First-principles data

When Co2Cu2Ni [C2/m] is calculated with PET-OMat-S (machine-learned potential), the bulk modulus is 172 GPa.